Simulation summary

Crystal  Space group  Case  Functional  Work function [eV]
SmCuSn  P63mc  (10-12) surface, ending in half a plane of Cu over Sn and 2 Sm  r2SCAN meta-GGA  3.41
TiNbC2(10-14) slab  R-3m  top layer TiNbC2, then TiNbC2  r2SCAN meta-GGA  3.83
RuIrO4  I41md  (101) surface, ending in half a plane of Ru over O and IrO2  r2SCAN meta-GGA  4.87
Zr2VMo3  R-3m  (01-12) surface, ending in Zr over 2 Mo  r2SCAN meta-GGA  3.48
Ba5Ti4MoO15(0 1 0) slab  Cmmm  top layer a half layer of O, then BaTiO, 2 O, BaTiO, 2 O, BaTiO, 2 O and BaMoO  r2SCAN meta-GGA  4.21
NdAgPb  P63mc  (0001) surface, ending in Ag over Pb  r2SCAN meta-GGA  4.74
Nb5MoSn2(0 0 1) slab  P-4m2  top layer Nb2Sn, then Mo  r2SCAN meta-GGA  4.16
Mg2Ni3Ga(01-12) slab  R-3m  top layer NiGa, then Mg  r2SCAN meta-GGA  4.45